First-principles data

compound	space group	case	method	result	expt.
monoclinic NbVReMoB4	#8	SL with (m, n) = (1, 1)	DFT (r2SCAN)	ρ 9.603 g/cc; mean distance to the closest neighbouring atom 2.053 angstrom; lattice parameter a 8.409 angstrom; lattice constant b 3.150 angstrom; cell parameter along the c axis 6.126 angstrom; lattice parameter β (conventional cell) 90.05 °	-
orthorhombic KRbBr2F2	#67	SL with (m, n) = (2, 2)	hybrid DFT (HSE06)	ρ 3.414 g/cc; mean distance to the closest neighbouring atom 2.519 angstrom; lattice parameter a 5.655 angstrom; lattice constant b 19.73 angstrom; cell parameter along the c axis 11.24 angstrom; average distance from Rb to its 5 nearest neighbors 2.853 angstrom	-
orthorhombic Hf2Ti2In2AlGa	#25	SL with (m, n) = (2, 2)	DFT (r2SCAN)	ρ 8.700 g/cc; mean distance to the closest neighbouring atom 2.851 angstrom; lattice parameter a 2.979 angstrom; lattice constant b 11.89 angstrom; cell parameter along the c axis 8.395 angstrom; average distance from Al to its 12 nearest neighbors 2.895 angstrom	-
hexagonal Hf2AgN	#194	-	DFT (r2SCAN)	ρ 12.38 g/cc; mean distance to the closest neighbouring atom 2.424 angstrom; lattice parameter a 3.214 angstrom; cell parameter along the c axis 14.36 angstrom; average distance from Ag to its 12 nearest neighbors 3.102 angstrom	-
CdPbZr6	P4/nmm	2 + 2 superlattice	DFT (r2SCAN)	ρ 7.940 g/cc; mean distance to the closest neighbouring atom 3.090 angstrom; lattice parameter a 4.369 angstrom; cell parameter along the c axis 18.99 angstrom; average distance from Cd to its 12 nearest neighbors 3.155 angstrom; average distance from Pb to its 12 nearest neighbors 3.207 angstrom	-
orthorhombic TaSi2	#62	-	DFT (r2SCAN)	ρ 8.620 g/cc; mean distance to the closest neighbouring atom 2.515 angstrom; lattice parameter a 6.225 angstrom; lattice constant b 3.327 angstrom; cell parameter along the c axis 8.823 angstrom; average distance from Si to its 12 nearest neighbors 2.827 angstrom	TaSi2 (P6222): density 9.2 g/cm³
cubic Zr3Cd	#223	-	DFT (r2SCAN)	ρ 7.246 g/cc; mean distance to the closest neighbouring atom 2.890 angstrom; lattice parameter a 5.614 angstrom; average distance from Cd to its 12 nearest neighbors 3.138 angstrom	-
triclinic BaSrSb4	#2	SL with (m, n) = (2, 2)	DFT (r2SCAN)	ρ 5.710 g/cc; mean distance to the closest neighbouring atom 3.104 angstrom; lattice parameter a 5.092 angstrom; lattice constant b 8.707 angstrom; cell parameter along the c axis 9.508 angstrom; average distance from Sr to its 10 nearest neighbors 3.610 angstrom	-
rhombohedral CrMoGe2O4	#166	SL with (m, n) = (1, 1)	DFT (r2SCAN)	ρ 6.233 g/cc; mean distance to the closest neighbouring atom 2.057 angstrom; lattice parameter a 2.878 angstrom; cell parameter along the c axis 39.79 angstrom; average distance from Mo to its 6 nearest neighbors 2.115 angstrom; average distance from Cr to its 6 nearest neighbors 1.970 angstrom	-
CoIn2	I4/mcm	-	DFT (PBEsol)	ρ 8.748 g/cc; mean distance to the closest neighbouring atom 2.649 angstrom; lattice parameter a 6.230 angstrom; cell parameter along the c axis 5.645 angstrom; average distance from In to its 15 nearest neighbors 3.192 angstrom	CoIn2 (CuMg2 type, Fddd): density 8.68 g/cm³
Ta2Nb2Mn3Fe	Pmm2	2 + 2 superlattice	DFT (PBEsol)	ρ 11.52 g/cc; mean distance to the closest neighbouring atom 2.612 angstrom; lattice parameter a 3.029 angstrom; lattice constant b 4.283 angstrom; cell parameter along the c axis 8.533 angstrom; average distance from Nb to its 8 nearest neighbors 2.620 angstrom	-
rhombohedral Ti2Ru3BiSb	#160	SL with (m, n) = (1, 1)	DFT (r2SCAN)	ρ 9.981 g/cc; mean distance to the closest neighbouring atom 2.635 angstrom; lattice parameter a 4.440 angstrom; cell parameter along the c axis 21.33 angstrom; average distance from Sb to its 11 nearest neighbors 2.904 angstrom; average distance from Bi to its 11 nearest neighbors 2.878 angstrom	-
monoclinic Cu2As2SeS	#14	SL with (m, n) = (2, 2)	DFT (r2SCAN)	ρ 5.283 g/cc; mean distance to the closest neighbouring atom 2.310 angstrom; lattice parameter a 7.695 angstrom; lattice constant b 5.497 angstrom; cell parameter along the c axis 11.53 angstrom; lattice parameter β (conventional cell) 90.13 °	-
orthorhombic VWNi8	#59	SL with (m, n) = (2, 2)	DFT (r2SCAN)	ρ 10.42 g/cc; mean distance to the closest neighbouring atom 2.461 angstrom; lattice parameter a 2.541 angstrom; lattice constant b 12.47 angstrom; cell parameter along the c axis 7.081 angstrom; average distance from V to its 12 nearest neighbors 2.502 angstrom	-
CoNiFe2	Imm2	-	DFT (PBEsol)	ρ 8.946 g/cc; mean distance to the closest neighbouring atom 2.434 angstrom; lattice parameter a 2.434 angstrom; lattice constant b 8.128 angstrom; cell parameter along the c axis 4.302 angstrom; average distance from Fe to its 12 nearest neighbors 2.469 angstrom	-
Cd2ZnHgS4	Pm	1 + 1 superlattice	DFT (r2SCAN)	ρ 5.346 g/cc; mean distance to the closest neighbouring atom 2.443 angstrom; lattice parameter a 7.076 angstrom; lattice constant b 4.066 angstrom; cell parameter along the c axis 7.094 angstrom; lattice parameter β (conventional cell) 109.6 °	-